Calculated properties

At the PBEsol level, Zn5Se4Te [R3m] shows an electron effective mass m* of 0.08 m0.
According to r²SCAN+rVV10, Al2PSbO8 [Cmmm] has an electron effective mass m* of 0.36 m0.
According to v2-sregTM, cadmium scandium indium oxide (Cd2ScIn3O8) [R-3m] has an electron effective mass m* of 0.23 m0.
At the HSE06 level, Al5P2As2N [R3m] shows an electron effective mass m* of 0.20 m0.
According to MS0, LuGaO3 [R-3c] has an electron effective mass m* of 0.38 m0.
According to vdW-DF2, Au2AsPS8 [C2] has an electron effective mass m* of 1.04 m0.
At the MVS level, MgGeAs2O8 [C2/m] shows an electron effective mass m* of 0.41 m0.
At the HSE06 level, Sn5SSe2Te2 [R3m] shows an electron effective mass m* of 0.19 m0.
At the PBEsol level, strontium lead selenide (Sr4PbSe5) [I4/m] (remark: doubtful) shows an electron effective mass m* of 0.41 m0.
At the r²SCAN level, Mg4SSe2Te [P-4m2] shows an electron effective mass m* of 0.23 m0.
According to HSE06, the K-Li-Bi compound KLi2Bi [R-3m] has an electron effective mass m* of 0.13 m0.
At the r²SCAN level, NaCu3O2 [P-3m1] shows an electron effective mass m* of 0.79 m0.